Simulation summary

Calculations on a surface Ni atom (bonded to 6 Si; 2.0 Å below the surface's top heavy atom; one of 4 alike) of pristine NiSi(010) in the Pnma setting with b as the smallest lattice parameter with r2SCAN ΔSCF on r2SCAN+rVV10 geometries (remark: its lab check passed, but had no case like this; the thin slab distorts; the surface is metastable, as it has a lower form) yield a Ni 2p3/2 BE shift from the substrate signal of -0.19 eV, a Ni 2p3/2 initial-state shift vs. the substrate line of -0.24 eV and a final-state contribution to the Ni 2p3/2 core-level shift relative to the substrate peak of 0.05 eV.